DFT results

r²SCAN+rVV10 predicts that the reaction SiH3(NiPr2) → SiH3* + NiPr2* (dissociative adsorption) on bare rutile TiO2(110) (1.15 nm² cell) (remark: sensitive to the slab's thickness) has a transition-state interatomic distance of the Si–O bond made in the reaction of 1.82 angstrom, a transition-state interatomic distance of the N–Ti bond made in the reaction of 2.14 angstrom, a d(Si–N) at the TS (bond cleaved) of 2.15 angstrom and a lower limit of the transition-state imaginary frequency of 221 cm-1.